InSiTe₃ (P-31m), freestanding sheet, 1 layer | rev-vdW-DF2 | E_vac − E_VBM 5.39 eV
intermetallic ZrNi₄Ga (F-43m), neutral nickel vacancy defect (Vac_Ni), 24-atom cell, from the pure elements | SCAN (remark: doubtful: it includes the strain energy of another functional's geometry) | ΔEf 1.41 eV
(11-20) Al₄AsN₂P surface (P3m1), 3.5 Å film | HSE | calculated band-gap energy 3.43 eV
InAl3Ga2Te3Se3 (Cm) | optB88-vdW | calculated band-gap energy 1.31 eV
Ba₂LaTi₃O₉ (barium lanthanum titanium oxide) (P2/m), hafnium substitutional on titanium (Hf_Ti) (site 2 of 2), 1 in 6 | r2SCAN+D3(BJ) | electronic density of states near the Fermi level (within about 0.4 eV) 0.239 states/eV per atom
intermetallic TaVW₄Mo₂ (P-4m2), neutral tantalum-on-vanadium antisite (Ta_V), 32-atom cell | r²SCAN | electronic density of states near the Fermi level (within about 0.4 eV) 0.425 states/eV per atom
NbMo₂Se₆ (niobium molybdenum selenide), freestanding sheet | GGA-PBEsol | electronic density of states near the Fermi level (within about 0.4 eV) 0.472 states/eV per atom | spin polarisation near the Fermi level -3.76 % | maximum site-projected spin moment 0.128 μB
ScHf3N4 (Pm-3m), neutral Hf vacancy, 32-atom cell | r²SCAN | electronic density of states near the Fermi level (within about 0.4 eV) 0.222 states/eV per atom
intermetallic TiCoNiCu (Pmmm), gold substitutional on nickel (Au_Ni), 1 in 8 | GGA-PBEsol | electronic density of states near the Fermi level (within about 0.4 eV) 0.628 states/eV per atom
TiSiNbGe3 (C2) | HSE | electronic density of states near the Fermi level (within about 0.4 eV) 0.264 states/eV per atom
LaPd3In2 (P63/mmc) | PET-OMAD-S (machine-learned potential) | enthalpy of formation -0.70 eV/atom
MgC₂ (magnesium carbide) (P4₂/mnm), arsenic substitutional on magnesium (As_Mg), 1 in 16 | HSE (remark: doubtful: the cell's symmetry or starting geometry may have kept it from a lower structure) | calculated largest eigenvalue gap in the neighborhood of the Fermi level 1.539 eV | calculated HOMO-LUMO gap 1.539 eV
NiAgSe₃ (nickel silver selenide) (C2/m), (010) face, 11.6 Å film | r²SCAN | vacuum work function 5.25 eV
intermetallic RhGa₄ (P-42₁c) | GGA-PBEsol | electronic density of states near the Fermi level (within about 0.2 eV) 0.281 states/eV per atom
Rb₄IrO₄ (rubidium iridium oxide) (I4/m), (100) face, 12.2 Å film | HSE (remark: not the ground state) | surface formation energy 0.42 J/m^2
InYAl₂N₄ (indium yttrium aluminum nitride) (P3m1), oxygen substitutional on nitrogen (O_N) (next to 3 In and 1 Y), under +3% of biaxial strain in the (0001) plane (on the ordered crystal's own axes), 25% O | HSE | calculated largest eigenvalue gap in the neighborhood of the Fermi level 0.612 eV | calculated HOMO-LUMO gap 0.000 eV
Bi3InTe6 (Cmc21), (110) surface, 9.6 Å film | PBEsol+D3(BJ) | calculated min. direct gap 0.886 eV
PtSTe (C2/m), neutral S-on-Te antisite, 36-atom cell | r2SCAN+rVV10 | mean outward NN displacement Δr around the defect -0.046 Å | largest atomic shift in the host crystal 0.094 Å
(001) intermetallic Co₂Ag₂Cu₃ surface (C2/m), 11.8 Å film | optPBE-vdW (remark: doubtful: it includes the strain energy of another functional's geometry) | surface formation energy 1.11 J/m^2
LiLa₂FeO₆ (lithium lanthanum iron oxide) (R-3), neutral native oxygen interstitial (Oᵢ), 40-atom cell | HSE (remark: not the ground state) | calculated largest eigenvalue gap in the neighborhood of the Fermi level 2.410 eV | calculated HOMO-LUMO gap 2.410 eV | M_tot per cell 12 μB | maximum site-projected spin moment 2.724 μB
ordered Hf₀.₂₅Zr₀.₇₅S₂, tellurium substitutional on sulfur (Te_S) (next to 3 Zr) in a sheet, 1 in 24 | N12-SX | E_vac − E_VBM 6.70 eV
Al4TiO8 (C2/m) | AM05 | calculated largest eigenvalue gap in the neighborhood of the Fermi level 2.457 eV | calculated HOMO-LUMO gap 2.457 eV
EuIrSn2 (Cmcm), (001) surface, 15.0 Å film | GGA-PBEsol | surface formation energy 1.09 J/m^2
Fe2IrAl3 (P4/mmm), (110) surface, 6.2 Å film | HSE (remark: doubtful) | vacuum work function 4.78 eV
Ta2Au (I4/mcm) | MACE-MPA-0 (machine-learned potential) | V/N 18.2 Å³/atom
Pb₅S₂SnTe₄ (Pm), antimony substitutional on lead (Sb_Pb) (site 3 of 5), 1 in 10 | r2SCAN+rVV10 | energy of substitution 1.61 eV
SnSb₃ (tin antimonide) (R-3m), (10-11) face, 12.3 Å film | r²SCAN (remark: doubtful) | electronic density of states near the Fermi level (within about 0.2 eV) 0.327 states/eV per atom
K2Li2SnTe4 (Fmm2) | vdW-DF-cx | harmonic average of the effective mass of holes over crystal directions 0.639 m_e
SrPbSe₂ (strontium lead selenide) (R-3m) | SevenNet-0 (machine-learned potential) | wavenumber of the lowest-lying optical phonon at the Brillouin zone centre (negative if imaginary) 39.68 1/cm
intermetallic AuGa₂ (I4/mmm), tin substitutional on gallium (Sn_Ga), under -1% of biaxial strain in the (001) plane, 1 in 16 | r2SCAN+D3(BJ) | electronic density of states near the Fermi level (within about 0.4 eV) 0.270 states/eV per atom
Ti3Mo3Al2 (R32), (10-10) surface, 10.2 Å film | SevenNet-0 (machine-learned potential) | surface formation energy 2.07 J/m^2
Li2ZrF6 (P-31m), (11-20) surface, 10.0 Å film | GGA-PBEsol | E_vac − E_VBM 8.16 eV